DFT results

| crystal | case | method | remark | trap energy ET − EV for the 0/-1 transition, with respect to the Si₀.₂₅Ge₀.₇₅ valence band [eV] | trap energy ET − EV for the -1/-2 transition, with respect to the Si₀.₂₅Ge₀.₇₅ valence band [eV] |
|---|---|---|---|---|---|
| a Ge dangling bond (backed by two Ge and one Si) with N in place of the Ge near the interface of SiO2 on relaxed Si0.25Ge0.75(001) | 0.5 Å into the Si0.25Ge0.75 from interface 2 | hybrid DFT (HSE06) | one site in one model; this method missed its lab check | 0.81 | 0.82 |